Calculated properties

breakdown of Zn(C2H5)2* into Zn(C2H5)* and C2H5* on an Mo(110) surface carrying a preadsorbed I layer of 5.3 atoms per nm² (A = 1.12 nm²) was studied in harmonic transition-state theory on RPBE//rev-vdW-DF2 (remark: may be too fast, as any rise to the separated fragments isn't counted), where its log10 γ (reaction probability per gas-phase collision with the surface, no blocking by the layer, 300 °C) equals -14.4. Within harmonic transition-state theory on RPBE//rev-vdW-DF2, the reaction Ru(dmbd)(CO)3* → Ru(CO)3* + dmbd* on Al-terminated RuAl(100) precovered with 1.9 CH3CH(CH2)CH3 per nm² (1.61 nm² cell, dmbd: 2,3-dimethylbutadiene) (remark: any barrier to entering the layer is left out; DFT didn't follow the whole path; may be too fast, as any rise to the separated fragments isn't counted) is found to have a log10 γ (reaction probability per gas-phase collision with the surface, no blocking by the layer, 300 °C) of -12.8. Within harmonic transition-state theory on r2SCAN+rVV10//rev-vdW-DF2, the reaction Co(CO)3(NO)* → Co(CO)3* + NO* on Co/Si-terminated CoSi(100) precovered with 3.4 CO per nm² (1.17 nm² cell) (remark: the same calculation in rev-vdW-DF2 missed its lab check on clean surfaces' barriers; the barrier may be too high, as the path starts above the reactants' lowest state; the slab's lower magnetic state isn't used; may be too fast, as any rise to the separated fragments isn't counted) is found to have a log10 γ (reaction probability per gas-phase collision with the surface, no blocking by the layer, 300 °C) of 0.0. Within harmonic transition-state theory on rev-vdW-DF2, the decomposition of SiHCl3* to SiCl3* + H* over silicon-terminated tetragonal MoSi2(112) with preadsorbed bromine (6.5 atoms/nm²) (A = 1.24 nm²) (remark: this method missed its lab check on clean surfaces' barriers; the layer has a lower arrangement that the search missed; the surface itself rearranges; counts from the reactant's rearranged layer; the top may be too high, as its layer is in a higher form than the reactant's; may be too fast, as any rise to the separated fragments isn't counted) is found to have a log10 γ (reaction probability per gas-phase collision with the surface, no blocking by the layer, 300 °C) of -15.2. the formation of NH2NH* and H* from N2H4* on the Ir(111) slab with EtCp preadsorbed at a surface density of 1.2 nm⁻² (A = 1.61 nm²) was studied in harmonic transition-state theory on rev-vdW-DF2 (remark: this method missed its lab check on clean surfaces' barriers; any barrier to entering the layer is left out), where its log10 γ (reaction probability per gas-phase collision with the surface, no blocking by the layer, 300 °C) equals 0.0. the reaction Co(Me-amd)2* → Co(Me-amd)* + Me-amd* on Si-terminated CoSi2(111) precovered with 8.1 Cl per nm² (1.49 nm² cell, Me-amd: N,N'-dimethylacetamidinate) was studied in harmonic transition-state theory on RPBE//rev-vdW-DF2 (remark: the surface itself rearranges; the layer rearranges into a higher form than its reference, and a lower one may exist; only an estimate, as no saddle converged; may be too fast, as any rise to the separated fragments isn't counted), where its log10 γ (reaction probability per gas-phase collision with the surface, no blocking by the layer, 300 °C) equals -46.7. Within harmonic transition-state theory on rev-vdW-DF2, N2H4* → 2 NH2* on Rh(111) with 1.9 EtCp/nm² preadsorbed (A = 1.57 nm²) (remark: this method missed its lab check on clean surfaces' barriers; any barrier to entering the layer is left out) is found to have a log10 γ (reaction probability per gas-phase collision with the surface, no blocking by the layer, 300 °C) of 0.0. AlH(CH3)2(ad) → Al(CH3)2(ad) + H(ad) on Al/Sc-terminated Al3Sc(111) precovered with N(CH3)2 at 4.3 × 10¹⁴ cm⁻² (A = 1.16 nm²) was studied in harmonic transition-state theory on rev-vdW-DF2 (remark: this method missed its lab check on clean surfaces' barriers; any barrier to entering the layer is left out), where its log10 γ (reaction probability per gas-phase collision with the surface, no blocking by the layer, 300 °C) equals 0.0. the reaction Ru(PhEt)(chd)* → Ru(cyclo[C(CH2CH2)CHCHCHCHCH])(chd)* + H* on Ru(10-15) precovered with 5.9 CO per nm² (1.69 nm² cell, PhEt: ethylbenzene, chd: 1,3-cyclohexadiene) was studied in harmonic transition-state theory on RPBE//rev-vdW-DF2 (remark: may be too fast, as any rise to the separated fragments isn't counted), where its log10 γ (reaction probability per gas-phase collision with the surface, no blocking by the layer, 300 °C) equals -20.0. Within harmonic transition-state theory on optB88-vdW//rev-vdW-DF2, the dissociation of adsorbed TaBr5 into adsorbed TaBr4 and adsorbed Br on the Al-terminated (110) surface of Al3Ta precovered with 7.2 Br per nm² (A = 1.4 nm²) (remark: the same calculation in rev-vdW-DF2 missed its lab check on clean surfaces' barriers; the layer has a lower arrangement that the search missed; the surface itself rearranges; the layer rearranges into a higher form than its reference, and a lower one may exist; may include a further rebuilding of the surface; only an estimate, as no saddle converged; may be too fast, as any rise to the separated fragments isn't counted) is found to have a log10 γ (reaction probability per gas-phase collision with the surface, no blocking by the layer, 300 °C) of -8.4. Within harmonic transition-state theory on RPBE//rev-vdW-DF2, the reaction SiH3CH3* → CH3* + SiH3* on Si-terminated MnP-type RhSi(011) (axes b < a < c) precovered with 4.4 CH2CHCH2 per nm² (A = 1.58 nm²) (remark: the barrier may be too high, as the path starts above the reactants' lowest state; the layer rearranges into a higher form than its reference, and a lower one may exist) is found to have a log10 γ (reaction probability per gas-phase collision with the surface, no blocking by the layer, 300 °C) of -57.1. the reaction Si2H6* → SiH3SiH2* + H* on Si-terminated TaSi2(10-12) precovered with 7.9 CH3 per nm² (A = 1.53 nm²) was studied in harmonic transition-state theory on rev-vdW-DF2 (remark: this method missed its lab check on clean surfaces' barriers; the layer has a lower arrangement that the search missed; the layer rearranges into a higher form than its reference, and a lower one may exist; the barrier may be too low, as DFT didn't follow the whole path; any barrier to entering the layer is left out), where its log10 γ (reaction probability per gas-phase collision with the surface, no blocking by the layer, 300 °C) equals -3.2. Within harmonic transition-state theory on rev-vdW-DF2, the reaction Si3H8* → SiH3SiHSiH3* + H* on Ru/Si-terminated CsCl-type RuSi(110) precovered with 6.2 CO per nm² (0.97 nm² cell) (remark: this method missed its lab check on clean surfaces' barriers; the barrier may be too high, as the path starts above the reactants' lowest state) is found to have a log10 γ (reaction probability per gas-phase collision with the surface, no blocking by the layer, 300 °C) of -1.9. the decomposition of WOCl4* to WCl4* + O* over silicon-terminated tetragonal WSi2(112) with preadsorbed tungsten (18.5 atoms/nm²) (A = 1.24 nm²) was studied in harmonic transition-state theory on r2SCAN+rVV10//rev-vdW-DF2 (remark: the same calculation in rev-vdW-DF2 missed its lab check on clean surfaces' barriers; the barrier may be far too high, as the path may not begin at the reactant's lowest pose; the saddle has no imaginary mode on a rigid slab; the layer is metastable; may be too fast, as any rise to the separated fragments isn't counted; further bonds break past the saddle), where its common logarithm of the reaction probability per molecule striking the surface from the gas at 300 °C equals 0.0. Within harmonic transition-state theory on RPBE//rev-vdW-DF2, the reaction IrF6* → IrF5* + F* on Si-terminated IrSi(011) (axes b < a < c) precovered with 7.6 I per nm² (1.57 nm² cell) (remark: the layer rearranges into a higher form than its reference, and a lower one may exist; any barrier to entering the layer is left out; may be too fast, as any rise to the separated fragments isn't counted) is found to have a log10 γ (reaction probability per gas-phase collision with the surface, no blocking by the layer, 300 °C) of -1.3. Within harmonic transition-state theory on RPBE//rev-vdW-DF2, the dissociation of adsorbed SiHCl3 into adsorbed SiCl3 and H on the I-covered, Si-terminated NbSi2(10-12) surface (5.2 I nm⁻²) (A = 1.53 nm²) (remark: may be too fast, as any rise to the separated fragments isn't counted) is found to have a log10 γ (reaction probability per gas-phase collision with the surface, no blocking by the layer, 300 °C) of -18.4. Within harmonic transition-state theory on RPBE//rev-vdW-DF2, SiCl2* → SiCl* + Cl* on Si-terminated Mo3Si(110) with 14.8 Si/nm² preadsorbed (A = 1.35 nm²) (remark: the layer has a lower arrangement that the search missed) is found to have a common logarithm of the reaction probability per molecule striking the surface from the gas at 300 °C of -1.0. Within harmonic transition-state theory on RPBE//rev-vdW-DF2, the elementary step Ni(CO)4* → Ni(CO)3* + CO* over the Si termination of NiSi2(111) in the presence of preadsorbed hydrogen (5.2 atoms/nm²) (A = 1.15 nm²) (remark: any barrier to entering the layer is left out; may be too fast, as any rise to the separated fragments isn't counted) is found to have a log10 γ (reaction probability per gas-phase collision with the surface, no blocking by the layer, 300 °C) of -14.7. Within harmonic transition-state theory on r2SCAN+rVV10//rev-vdW-DF2, the reaction TiCl4* → TiCl3* + Cl* on Si-terminated C54-TiSi2(111) precovered with 5.9 I per nm² (1.36 nm² cell) (remark: the same calculation in rev-vdW-DF2 missed its lab check on clean surfaces' barriers; the layer has a lower arrangement that the search missed; any barrier to entering the layer is left out; only an estimate, as no saddle converged; may be too fast, as any rise to the separated fragments isn't counted) is found to have a log10 γ (reaction probability per gas-phase collision with the surface, no blocking by the layer, 300 °C) of -5.5. the reaction AlH3(N(CH3)3)* → AlH3* + N(CH3)3* on Al-terminated γ-TiAl(110) precovered with 3.7 N(CH3)2 per nm² (1.37 nm² cell) was studied in harmonic transition-state theory on RPBE//rev-vdW-DF2 (remark: the barrier may be far too high, as the path may not begin at the reactant's lowest pose; the layer rearranges into a higher form than its reference, and a lower one may exist; the barrier may be far too high, as the top wasn't joined to the reactant; no saddle, as the path falls straight to the products; may be too fast, as any rise to the separated fragments isn't counted), where its log10 γ (reaction probability per gas-phase collision with the surface, no blocking by the layer, 300 °C) equals -10.6. Within harmonic transition-state theory on rev-vdW-DF2, the reaction SiH2Br2* → SiH2Br* + Br* on Sc/Si-terminated ScSi(010) (axes c < a < b) (remark: this method missed its lab check on barriers; it probably has a faster way to split; no saddle was found on the path) is found to have a common logarithm of the reaction probability per molecule striking the surface from the gas at 300 °C of 0.0. Within harmonic transition-state theory on r2SCAN+rVV10//rev-vdW-DF2, the reaction Ni(CH2CHCH2)(Cp)* → Ni(cyclo[CCHCHCHCH])(CH2CHCH2)* + H* on Ni/Si-terminated NiSi(111) precovered with 2.6 H per nm² (A = 1.16 nm²) (remark: the same calculation in rev-vdW-DF2 missed its lab check on clean surfaces' barriers; the layer rearranges into a higher form than its reference, and a lower one may exist; any barrier to entering the layer is left out; may be too fast, as any rise to the separated fragments isn't counted) is found to have a log10 γ (reaction probability per gas-phase collision with the surface, no blocking by the layer, 300 °C) of -0.6. the reaction Cu(Me-amd)* → Cu(CH3NC(CH3)NCH2)* + H* on Al-terminated θ-CuAl2(001) precovered with 21.9 Cu per nm² (1.46 nm² cell, Me-amd: N,N'-dimethylacetamidinate) was studied in harmonic transition-state theory on rev-vdW-DF2 (remark: this method missed its lab check on clean surfaces' barriers; the layer has a lower arrangement that the search missed; the surface itself rearranges; counts from the reactant's rearranged layer; the top may be too high, as its layer is in a higher form than the reactant's; the layer is metastable; may be too fast, as any rise to the separated fragments isn't counted), where its common logarithm of the reaction probability per molecule striking the surface from the gas at 300 °C equals 0.0.